DFT results

According to transition-state theory on RPBE//r²SCAN+rVV10, the etch step (*O)3SiF + CH3F(g) → (*O)2SiF2 + *OCH3 (CH3F breaking the Si-O back bond) on (101) surface of α-cristobalite SiO2 with a single-silanol density of 4.9 nm⁻² (simulation box with 1.63 nm² in-plane area) (remark: r2SCAN+rVV10 missed its lab check on barriers) has a common logarithm of the rate in s⁻¹ per empty site for crossing the barrier from the gas at 1 Torr and 25 °C of -48.7, a common logarithm of the rate in s⁻¹ per empty site for crossing the barrier from the gas at 1 Torr and 250 °C of -26.9 and a common logarithm of the rate in s⁻¹ per empty site for crossing the barrier from the gas at 1 Torr and 600 °C of -15.1. According to scalar-relativistic r²SCAN, an isolated neutral Rb–Cd atom pair (stationary Rb atom bombarded by Cd at the stated lab energy, classical treatment, repulsive wall only, lowest state found) (remark: not checked against measurements) has a stopping cross section due to elastic nuclear collisions at 232 eV of 570 eV Å², a stopping cross section due to elastic nuclear collisions at 695 eV of 1070 eV Å², a stopping cross section due to elastic nuclear collisions at 2315 eV of 2010 eV Å² and a stopping cross section due to elastic nuclear collisions at 6946 eV of 3150 eV Å². At the B3LYP-D4/C-PCM level, the aqueous cleavage of the Si-O bond of Si(CH3)-O at a corner of the cage Si4O6, whose other corners bear H (a cluster model of a low-k organosilicate) by HF with H3O⁺ (reactants plus 3 explicit H2O, preformed etchant complex conc. 1 M, associative mechanism) (remark: this method missed its lab check) shows a Gibbs energy change at 25 °C on going from the structure at the foot of the ωB97M-V barrier to the one at its top of 70.1 kJ/mol. According to r²SCAN+rVV10//rev-vdW-DF2, Zn–Cl bond scission of ZnCl* to Zn* + Cl* over Ru(0001) (remark: this method puts whole depositions too far uphill) has a reaction energy with each species adsorbed separately of -0.61 eV. According to r²SCAN, an O atom (bonded to 1 In and 3 Zn; 3.76 Å from the defect) at an O vacancy holding two H (charge 0; as two H on metals; the missing O was bonded to 2 In and 1 Ga; nearest metals Ga at 1.8 Å, In at 2.1 Å, In at 2.4 Å, Ga at 3.4 Å and Zn at 3.5 Å) in amorphous oxide with a metal composition of In:Ga:Zn = 3:1:2 (remark: such values missed their lab check; a learned potential made the glass; the sign means little, as η is near 1) has a ¹⁷O quadrupole coupling C_Q (eQV_zz/h) of 2.40 MHz and an EFG tensor asymmetry of 0.90. According to scalar-relativistic MP2, an isolated pair of neutral Ne and Al atoms (lowest electronic state found, relative to the separate atoms) (remark: not checked against measurements) has a pair interaction energy at an interatomic distance of 0.1 Å of 9783.9 eV, a pair interaction energy at an interatomic distance of 0.15 Å of 5087.2 eV, a pair interaction energy at an interatomic distance of 0.2 Å of 3062.1 eV, a pair interaction energy at an interatomic distance of 0.25 Å of 1959.6 eV, a pair interaction energy at an interatomic distance of 0.3 Å of 1300.0 eV and a pair interaction energy at an interatomic distance of 0.35 Å of 892.6 eV. At the r²SCAN with semicore states level, an In atom (bonded to 5 O at 2.08 to 2.24 Å) in amorphous oxide with a metal composition of In:Ga:Zn = 5:1:3 (quenched sample no. 3, free of defects) (remark: such values missed their lab check, which had only other elements; a learned potential made the glass) shows a ¹¹⁵In quadrupolar coupling constant C_Q of -214 MHz. At the RPBE//rev-vdW-DF2 level, the reaction Al(CH3CH(CH2)CH3)2* + Ti(N(CH3)2)2Cl2* → Al(CH3CH(CH2)CH3)2Cl* + Ti(N(CH3)2)2Cl* on Al-terminated γ-TiAl(110) shows an activation energy relative to the separately adsorbed reactants of 0.64 eV. At the ωB97M-V//ωB97X-D3(BJ) level, gaseous AlH2(NH2) (name: amidodihydridoaluminium) (remark: not checked against measurements) shows an adiabatic ionization potential of 9.48 eV. At the CCSD(T)//ωB97X-D3(BJ) level, the gas-phase electron-impact dissociative ionization e + SbO(OH) → Sb(OH)⁺ + O + 2e (remark: not checked against measurements) shows a thermochemical onset at 0 K of 12.84 eV. At the HSE06 on r²SCAN geometries level, a Zn atom (bonded to 4 O; 3.62 Å from the defect) at interstitial H (charge -1; as H on metal; nearest metals In at 1.8 Å, In at 2.0 Å, In at 2.9 Å, In at 2.9 Å and In at 3.0 Å) in amorphous In-Zn-O with In:Zn = 1:1 (remark: such values missed their lab check; a learned potential made the glass; usually not the lowest form at this charge) shows a QCC C_Q for Zn-67 of 22.1 MHz. At the transition-state theory on PBE0-D3(BJ) level, the gas-phase reaction P(OMe)3 + NH3 → P(NH2)(OMe)2 + MeOH (remark: not checked against measurements; the barrier from the reactants' complex may be much higher) shows a decadic logarithm of the rate per molecule (s⁻¹) at T = 200 °C with 100 Pa of the co-reactant of -18.7, a decadic logarithm of the rate per molecule (s⁻¹) at T = 300 °C with 100 Pa of the co-reactant of -15.1 and a decadic logarithm of the rate per molecule (s⁻¹) at T = 400 °C with 100 Pa of the co-reactant of -12.5. According to transition-state theory on r²SCAN+rVV10, the reaction [C4H9O3P]H* + Hf(NMe2)4 → [C4H9O3P]Hf(NMe2)3* + HNMe2 (Hf(NMe2)4 = tetrakis(dimethylamido)hafnium) at a full inhibitor layer of butylphosphonic acid (bound by BuPO3H2 + H* → PC4H10O3* + H2; 5.1 per nm²), less one molecule per cell, on H-passivated Si(100)-2×1 with each dimer atom bonded to one H (supercell area 1.18 nm², p_gas = 10 Pa) (remark: not checked against measurements; with estimated vibrations) has an activation energy for reaction out of the adsorbed state from the Arrhenius equation at 250 °C of 1.19 eV, a log10 of the first-order pre-exponential factor for reaction of the adsorbed species in s⁻¹ at 250 °C of 9.2, a log10 of the first-order rate constant for reaction of the adsorbed species, in s⁻¹, at 250 °C of -2.3, a log10(k_rev/s⁻¹) at 250 °C of 4.9 and a base-10 logarithm of the reactive sticking coefficient, 250 °C of -16.0. At the r²SCAN+rVV10 level, the reaction N-H* + Ru(EtCp)(dmpd) → N-Ru(EtCp)* + Hdmpd (first ligand exchange; dmpd = 2,4-dimethylpentadienyl) on β-Si3N4(0001) with 6.0 NH2 and 6.0 NH per nm² (1.50 nm² cell) shows a zero-point correction to Ea from the adsorbed state of -0.13 eV, a difference in zero-point energy between the transition state and the separated reactants of -0.12 eV, a zero-point correction to E_ads before reaction of 0.01 eV and a zero-point correction to ΔE_rxn, from the separated reactants to the separated products of -0.02 eV. At the r²SCAN+rVV10 level, Ruddlesden-Popper Sr2TiO4 in which La occupies 2 of the Sr sites and Sc occupies 2 of the Ti sites in each 4-formula-unit cell (lowest arrangement found, stress-free, space group Pc, the ideal Ruddlesden-Popper cell's axes a ≤ b) (remark: not checked against measurements) shows an a of 3.964 Å, a unit cell parameter b of 3.964 Å, a lattice parameter c of 12.525 Å, a volume per formula unit of 98.38 Å^3, a mean bridging-anion bond angle between neighbouring octahedra of 172.0 ° and a max(abs(α − 90°), abs(β − 90°), abs(γ − 90°)) of 0.4 °. At the PBEsol ΔSCF on r²SCAN+rVV10 geometries level, a C atom (bonded to 3 H and Si; one of 3 alike) of gaseous vinyltrimethylsilane (SiMe3(vinyl)) (isolated gas-phase molecule) shows a C 1s ionization potential (IP, relative to vacuum, aligned to one experimental line) of 289.80 eV and a ΔBE(C 1s) vs. gas-phase CH4 (reference C bonded to 4 H) of -1.04 eV.